{"compound": "CuAu-ordered Ga2SbAs", "space_group": "P-4m2", "system": "+2.25% [110]/[001] shear strain", "method": "PET-MAD-S 1.6 (machine-learned potential)", "lowest optical-branch frequency at the BZ center (negative for an imaginary mode) [cm-1]": 72.12}
{"compound": "TiAsCl", "space_group": "P3m1", "system": "biaxial ε_∥ = -1%, (0001) plane", "method": "PET-OMAD-S+D3(BJ) (machine-learned potential)", "lowest optical-branch frequency at the BZ center (negative for an imaginary mode) [cm-1]": 153.5}
{"compound": "Al2AsP", "space_group": "R3m", "system": "+1.5% biaxial strain in the (11-20) plane, other dimensions held", "method": "PBEsol", "lowest optical-branch frequency at the BZ center (negative for an imaginary mode) [cm-1]": 63.32, "average high-frequency dielectric constant": 9.029, "orientationally averaged refractive index in the long-wavelength limit": 3.005}
{"compound": "wurtzite InN", "space_group": "P63mc", "method": "PBEsol", "lowest optical-branch frequency at the BZ center (negative for an imaginary mode) [cm-1]": 83.49}
{"compound": "K4ZnP2", "space_group": "R-3m", "system": "biaxial ε_∥ = +1%, (0001) plane", "method": "r2SCAN", "lowest optical-branch frequency at the BZ center (negative for an imaginary mode) [cm-1]": 52.52, "average high-frequency dielectric constant": 4.243, "orientationally averaged refractive index in the long-wavelength limit": 2.060}
{"compound": "MnPO4", "space_group": "Cmcm", "method": "SevenNet-0 (machine-learned potential)", "lowest optical-branch frequency at the BZ center (negative for an imaginary mode) [cm-1]": 112.4}
{"compound": "LaFeSi", "space_group": "P4/nmm", "system": "-1% uniaxial strain along [110]", "method": "MACE-MPA-0 (machine-learned potential)", "lowest optical-branch frequency at the BZ center (negative for an imaginary mode) [cm-1]": 84.08}
{"compound": "WNi", "space_group": "P4/mmm", "system": "biaxial ε_∥ = -3.6%, (001) plane", "method": "PBE", "lowest optical-branch frequency at the BZ center (negative for an imaginary mode) [cm-1]": 178.4}
{"compound": "hcp Ru", "system": "biaxial ε_∥ = -1.2%, (11-20) plane", "method": "EAM (force field)", "lowest optical-branch frequency at the BZ center (negative for an imaginary mode) [cm-1]": 135.5}
{"compound": "Nb3VC4", "space_group": "Pm-3m", "method": "PBEsol", "lowest optical-branch frequency at the BZ center (negative for an imaginary mode) [cm-1]": 202.3}
{"compound": "SnSi7C8", "space_group": "Pm", "system": "+2.25% shear strain between [010] and [001]", "method": "PBE", "lowest optical-branch frequency at the BZ center (negative for an imaginary mode) [cm-1]": 120.7, "average high-frequency dielectric constant": 7.518, "orientationally averaged refractive index in the long-wavelength limit": 2.742}
{"compound": "Ge8Se7Te", "space_group": "C2/m", "method": "PET-OMAD-S (machine-learned potential)", "lowest optical-branch frequency at the BZ center (negative for an imaginary mode) [cm-1]": -84.99}